Q: What does r2SCAN+rVV10 give for Li$_2$HgGeSe$_4$ (space group I-42m)?
A: The per-axis rms displacement of Li atoms from equilibrium at 0 K is 0.092 Å, the per-axis rms displacement of Hg atoms from equilibrium at 0 K is 0.046 Å, the per-axis rms displacement of Ge atoms from equilibrium at 0 K is 0.043 Å and the per-axis rms displacement of Se atoms from equilibrium at 0 K is 0.048 Å.

Task: estimate the r2SCAN+U result for Cr$_4$V$_2$O$_9$ (space group P-3c1).
Answer: per-axis rms displacement of Cr atoms from equilibrium at 0 K 0.036 Å, per-axis rms displacement of V atoms from equilibrium at 0 K 0.036 Å and per-axis rms displacement of O atoms from equilibrium at 0 K 0.051 Å

Task: estimate the r2SCAN result for SNAS (Sr$_3$Al$_3$NbSi$_2$O$_{14}$).
Answer: per-axis rms displacement of Sr atoms from equilibrium at 0 K 0.040 Å, per-axis rms displacement of Al atoms from equilibrium at 0 K 0.044 Å, per-axis rms displacement of Nb atoms from equilibrium at 0 K 0.033 Å, per-axis rms displacement of Si atoms from equilibrium at 0 K 0.042 Å and per-axis rms displacement of O atoms from equilibrium at 0 K 0.058 Å

Q: What does r2SCAN+rVV10 give for BiAlBr6 (space group P-1)?
A: The per-axis rms displacement of Bi atoms from equilibrium at 0 K is 0.041 Å, the per-axis rms displacement of Al atoms from equilibrium at 0 K is 0.057 Å and the per-axis rms displacement of Br atoms from equilibrium at 0 K is 0.056 Å.

Task: estimate the r2SCAN+U result for MnFeTi(PO$_4$)$_3$ (space group R3c).
Answer: per-axis rms displacement of Mn atoms from equilibrium at 0 K 0.049 Å, per-axis rms displacement of Fe atoms from equilibrium at 0 K 0.039 Å, per-axis rms displacement of Ti atoms from equilibrium at 0 K 0.038 Å, per-axis rms displacement of P atoms from equilibrium at 0 K 0.039 Å and per-axis rms displacement of O atoms from equilibrium at 0 K 0.060 Å

Task: estimate the r2SCAN result for LaY$_3$S$_6$ (space group P2$_1$/m).
Answer: per-axis rms displacement of La atoms from equilibrium at 0 K 0.036 Å, per-axis rms displacement of Y atoms from equilibrium at 0 K 0.040 Å and per-axis rms displacement of S atoms from equilibrium at 0 K 0.051 Å

Q: What does r2SCAN give for Sr2ThH8 (space group Immm, no. 71)?
A: The per-axis rms displacement of Sr atoms from equilibrium at 0 K is 0.042 Å, the per-axis rms displacement of Th atoms from equilibrium at 0 K is 0.029 Å and the per-axis rms displacement of H atoms from equilibrium at 0 K is 0.144 Å.

Task: estimate the r2SCAN result for CaZnSn (space group P63mc).
Answer: per-axis rms displacement of Ca atoms from equilibrium at 0 K 0.053 Å, per-axis rms displacement of Zn atoms from equilibrium at 0 K 0.049 Å and per-axis rms displacement of Sn atoms from equilibrium at 0 K 0.038 Å

Task: estimate the r2SCAN result for Er$_3$NiAl$_3$Ge$_2$ (space group P-62m).
Answer: per-axis rms displacement of Er atoms from equilibrium at 0 K 0.032 Å, per-axis rms displacement of Ni atoms from equilibrium at 0 K 0.044 Å, per-axis rms displacement of Al atoms from equilibrium at 0 K 0.052 Å and per-axis rms displacement of Ge atoms from equilibrium at 0 K 0.039 Å

Q: What does r2SCAN give for CsCl-type ErZn?
A: The per-axis rms displacement of Er atoms from equilibrium at 0 K is 0.036 Å and the per-axis rms displacement of Zn atoms from equilibrium at 0 K is 0.051 Å.

Q: What does r2SCAN give for Sc$_2$MgGa$_2$ (space group P4/mbm)?
A: The per-axis rms displacement of Sc atoms from equilibrium at 0 K is 0.049 Å, the per-axis rms displacement of Mg atoms from equilibrium at 0 K is 0.060 Å and the per-axis rms displacement of Ga atoms from equilibrium at 0 K is 0.043 Å.

Task: estimate the r2SCAN+U result for orthorhombic FeAlO$_3$.
Answer: per-axis rms displacement of Fe atoms from equilibrium at 0 K 0.038 Å, per-axis rms displacement of Al atoms from equilibrium at 0 K 0.043 Å and per-axis rms displacement of O atoms from equilibrium at 0 K 0.052 Å

Task: estimate the r2SCAN+rVV10 result for CrNb$_2$S$_6$ (space group C2/m).
Answer: per-axis rms displacement of Cr atoms from equilibrium at 0 K 0.044 Å, per-axis rms displacement of Nb atoms from equilibrium at 0 K 0.044 Å and per-axis rms displacement of S atoms from equilibrium at 0 K 0.049 Å

Q: What does r2SCAN+rVV10 give for BaGaSb (space group P3m1)?
A: The per-axis rms displacement of Ba atoms from equilibrium at 0 K is 0.041 Å, the per-axis rms displacement of Ga atoms from equilibrium at 0 K is 0.047 Å and the per-axis rms displacement of Sb atoms from equilibrium at 0 K is 0.041 Å.

Task: estimate the r2SCAN+rVV10 result for BiScSe$_3$ (space group P2$_1$/m).
Answer: per-axis rms displacement of Bi atoms from equilibrium at 0 K 0.039 Å, per-axis rms displacement of Sc atoms from equilibrium at 0 K 0.049 Å and per-axis rms displacement of Se atoms from equilibrium at 0 K 0.045 Å

Q: What does r2SCAN+U give for HfMoO4 (space group C2/m)?
A: The per-axis rms displacement of Hf atoms from equilibrium at 0 K is 0.029 Å, the per-axis rms displacement of Mo atoms from equilibrium at 0 K is 0.030 Å and the per-axis rms displacement of O atoms from equilibrium at 0 K is 0.054 Å.

Task: estimate the r2SCAN result for BaNi$_2$Al$_9$ (space group P6/mmm).
Answer: per-axis rms displacement of Ba atoms from equilibrium at 0 K 0.042 Å, per-axis rms displacement of Ni atoms from equilibrium at 0 K 0.040 Å and per-axis rms displacement of Al atoms from equilibrium at 0 K 0.055 Å

Task: estimate the r2SCAN result for CrRh$_2$Te$_4$ (space group C2/m).
Answer: per-axis rms displacement of Cr atoms from equilibrium at 0 K 0.047 Å, per-axis rms displacement of Rh atoms from equilibrium at 0 K 0.036 Å and per-axis rms displacement of Te atoms from equilibrium at 0 K 0.036 Å

Q: What does r2SCAN give for Ca$_2$MoN$_3$ (space group P-1)?
A: The per-axis rms displacement of Ca atoms from equilibrium at 0 K is 0.050 Å, the per-axis rms displacement of Mo atoms from equilibrium at 0 K is 0.033 Å and the per-axis rms displacement of N atoms from equilibrium at 0 K is 0.062 Å.

Q: What does r2SCAN give for MgCdSi2As4 (space group I-4)?
A: The per-axis rms displacement of Mg atoms from equilibrium at 0 K is 0.061 Å, the per-axis rms displacement of Cd atoms from equilibrium at 0 K is 0.045 Å, the per-axis rms displacement of Si atoms from equilibrium at 0 K is 0.049 Å and the per-axis rms displacement of As atoms from equilibrium at 0 K is 0.042 Å.

Task: estimate the r2SCAN result for HfZr$_2$Pd$_4$Sb$_4$ (space group I-42m).
Answer: per-axis rms displacement of Hf atoms from equilibrium at 0 K 0.030 Å, per-axis rms displacement of Zr atoms from equilibrium at 0 K 0.035 Å, per-axis rms displacement of Pd atoms from equilibrium at 0 K 0.036 Å and per-axis rms displacement of Sb atoms from equilibrium at 0 K 0.035 Å

Task: estimate the r2SCAN result for PtS (platinum(II) sulfide) (space group P4$_2$/m).
Answer: per-axis rms displacement of Pt atoms from equilibrium at 0 K 0.028 Å and per-axis rms displacement of S atoms from equilibrium at 0 K 0.041 Å

Task: estimate the r2SCAN+U result for MnHfF6 (space group R-3).
Answer: per-axis rms displacement of Mn atoms from equilibrium at 0 K 0.045 Å, per-axis rms displacement of Hf atoms from equilibrium at 0 K 0.033 Å and per-axis rms displacement of F atoms from equilibrium at 0 K 0.073 Å

Q: What does r2SCAN give for MgPt$_3$(SO$_4$)$_6$ (space group R3)?
A: The per-axis rms displacement of Mg atoms from equilibrium at 0 K is 0.054 Å, the per-axis rms displacement of Pt atoms from equilibrium at 0 K is 0.030 Å, the per-axis rms displacement of S atoms from equilibrium at 0 K is 0.041 Å and the per-axis rms displacement of O atoms from equilibrium at 0 K is 0.062 Å.

Task: estimate the r2SCAN result for CoPt$_8$ (space group I4/mmm).
Answer: per-axis rms displacement of Co atoms from equilibrium at 0 K 0.042 Å and per-axis rms displacement of Pt atoms from equilibrium at 0 K 0.028 Å

Q: What does r2SCAN give for GdVO$_4$ (gadolinium vanadate) (space group I4$_1$/a)?
A: The per-axis rms displacement of Gd atoms from equilibrium at 0 K is 0.031 Å, the per-axis rms displacement of V atoms from equilibrium at 0 K is 0.037 Å and the per-axis rms displacement of O atoms from equilibrium at 0 K is 0.058 Å.

Task: estimate the r2SCAN+rVV10 result for AgCd2AlSe4 (space group I-42m).
Answer: per-axis rms displacement of Ag atoms from equilibrium at 0 K 0.056 Å, per-axis rms displacement of Cd atoms from equilibrium at 0 K 0.048 Å, per-axis rms displacement of Al atoms from equilibrium at 0 K 0.053 Å and per-axis rms displacement of Se atoms from equilibrium at 0 K 0.046 Å

Q: What does r2SCAN+rVV10 give for C$_6$H$_8$MnO$_4$S$_2$ (space group P2$_1$2$_1$2)?
A: The per-axis rms displacement of Mn atoms from equilibrium at 0 K is 0.049 Å, the per-axis rms displacement of H atoms from equilibrium at 0 K is 0.138 Å, the per-axis rms displacement of C atoms from equilibrium at 0 K is 0.065 Å, the per-axis rms displacement of O atoms from equilibrium at 0 K is 0.071 Å and the per-axis rms displacement of S atoms from equilibrium at 0 K is 0.058 Å.

Q: What does r2SCAN+rVV10 give for CuInSnSe$_4$ (space group I-4)?
A: The per-axis rms displacement of Cu atoms from equilibrium at 0 K is 0.055 Å, the per-axis rms displacement of In atoms from equilibrium at 0 K is 0.042 Å, the per-axis rms displacement of Sn atoms from equilibrium at 0 K is 0.040 Å and the per-axis rms displacement of Se atoms from equilibrium at 0 K is 0.045 Å.

Task: estimate the r2SCAN+U result for Co$_3$MnO$_8$ (space group P6$_3$mc).
Answer: per-axis rms displacement of Co atoms from equilibrium at 0 K 0.033 Å, per-axis rms displacement of Mn atoms from equilibrium at 0 K 0.035 Å and per-axis rms displacement of O atoms from equilibrium at 0 K 0.049 Å

Task: estimate the r2SCAN result for Ti3Ta2C4 (space group C2/m).
Answer: per-axis rms displacement of Ti atoms from equilibrium at 0 K 0.036 Å, per-axis rms displacement of Ta atoms from equilibrium at 0 K 0.026 Å and per-axis rms displacement of C atoms from equilibrium at 0 K 0.049 Å

Task: estimate the r2SCAN+U result for ErMnO3 (space group Pnma).
Answer: per-axis rms displacement of Er atoms from equilibrium at 0 K 0.031 Å, per-axis rms displacement of Mn atoms from equilibrium at 0 K 0.037 Å and per-axis rms displacement of O atoms from equilibrium at 0 K 0.054 Å